GaN (P63mc) with As on 6.25% of the N sites (2.7×10²¹ cm⁻³), periodic array of neutral dopants, at the undoped r2SCAN lattice, no spin-orbit coupling by HSE06 on r2SCAN geometries (remark: not checked against measurements) => CBM shift upon doping, with host-core alignment 0.018 eV, spectral weight retained by the conduction band edge 86 %, As contribution to the conduction band minimum 0.9 %
Be-substituted 3C-SiC (F-43m, 1.56% of the Si sublattice, dopant concentration 7.6×10²⁰ cm⁻³), periodic impurity array (q = 0), undoped r2SCAN latt. params., site sym. 3m, w/o SOC by TASK on r2SCAN geometries (remark: not checked against measurements; another form is close in energy, and other methods may prefer it; its carriers are neither clearly free nor bound) => CBM shift upon doping, with host-core alignment 0.075 eV, spectral weight retained by the conduction band edge 99 %, Be contribution to the conduction band minimum 0.3 %, conduction band edge spin splitting (minority minus majority) 0.003 eV
4H-SiC (P63mc) doped with 7.6×10²⁰ cm⁻³ Bi (1.56% of the C sublattice), neutral dopant in a periodic supercell, hexagonal site with 4 Si neighbors, undoped r2SCAN lattice parameters, 3m site symmetry, without SOC by TASK on r2SCAN geometries (remark: not checked against measurements; another form is close in energy, and other methods may prefer it) => CBM shift upon doping, with host-core alignment -0.108 eV, spectral weight retained by the conduction band edge 86 %, Bi contribution to the conduction band minimum 2.1 %
Al-doped diamond (Fd-3m) with [Al] = 1.4×10²¹ cm⁻³ (0.781 at.% on C sites), periodically repeated neutral dopants, lattice constants fixed at the undoped r2SCAN values, no SOC by HSE06 on r2SCAN geometries (remark: not checked against measurements; its carriers are neither clearly free nor bound) => CBM shift upon doping, with host-core alignment 0.035 eV, spectral weight retained by the conduction band edge 97 %, Al contribution to the conduction band minimum 1.4 %
InGaZnO4 (R3m) with B on 6.25% of the Ga sites (7.7×10²⁰ cm⁻³), crystal with Ga and Zn in separate layers, periodic array of neutral dopants, at the undoped r2SCAN lattice, site symmetry m, no spin-orbit coupling by TASK on r2SCAN geometries (remark: not checked against measurements) => CBM shift upon doping, with host-core alignment -0.034 eV, spectral weight retained by the conduction band edge 95 %, B contribution to the conduction band minimum 0.5 %